Simulation summary

According to r2SCAN meta-GGA, a neutral Ge-site vacancy in Sc2Ca3Ge3O12 (space group No. 230) (Ge-rich chemical potentials) has a net moment change of 0.0 μB.